DFT results

When tetragonal AlLa2O6Sc (P4/mmm) is calculated with CHGNet 0.3.0 (machine-learned potential), the bulk elastic modulus is 183 GPa.
When tetragonal InRu2Ti (P4/mmm) is calculated with PET-MAD-S 1.6 (machine-learned potential), the bulk elastic modulus is 172 GPa.
We ran WC on tetragonal ordered TlCl0.5Br0.5 (P4/mmm) and found that its bulk elastic modulus is 31 GPa.
We ran PET-OMAD-S+D3(BJ) (machine-learned potential) on monoclinic Al2Ga3InN6 (Cm) and found that its bulk elastic modulus is 182 GPa.
We ran PET-OMAD-S+D3(BJ) (machine-learned potential) on cubic HfPtSi (F-43m) and found that its bulk elastic modulus is 194 GPa.
When orthorhombic AgIn3Ni2 (Cmmm) is calculated with PET-OMat-S (machine-learned potential), the bulk elastic modulus is 85 GPa.
When trigonal Fe2MnPd (P3m1) is calculated with PET-OMat-S (machine-learned potential) (remark: not the ground state), the bulk elastic modulus is 97 GPa.
When trigonal CdHgMgSe3 (P3m1) is calculated with r2SCAN, the bulk elastic modulus is 50 GPa.
We ran SevenNet-l3i5 (machine-learned potential) on orthorhombic ordered Hf1.5Zr0.5N (Immm) and found that its bulk elastic modulus is 176 GPa.
We ran MACE-MPA-0+D3(BJ) (machine-learned potential) on rhombohedral ordered InP0.4As0.4Sb0.2 (R3m) and found that its bulk elastic modulus is 58 GPa.
We ran MACE-MPA-0 (machine-learned potential) on trigonal Fe3GeMn6Si2 (P-3m1) and found that its bulk elastic modulus is 123 GPa.
When rhombohedral ordered Ta0.5Nb0.5C (R-3m) is calculated with PET-OMat-S (machine-learned potential), the bulk elastic modulus is 300 GPa.
When monoclinic ordered Hf0.25Zr0.25Ti0.5Si (Pm) is calculated with MACE-MPA-0 (machine-learned potential), the bulk elastic modulus is 155 GPa.
When Ti (Fm-3m) is calculated with CHGNet 0.3.0 (machine-learned potential), the bulk elastic modulus is 83 GPa. Experimentally, Ti (hcp, P63/mmc) has a bulk modulus of 107 GPa (polycrystal).
When trigonal GaIn5P5Sb (P3m1) (constrained to the In5GaAs5Sb lattice) is calculated with r2SCAN, the bulk elastic modulus is 42 GPa.
When KCuCl2 (P4/mmm) is calculated with SevenNet-l3i5 (machine-learned potential), the bulk elastic modulus is 27 GPa.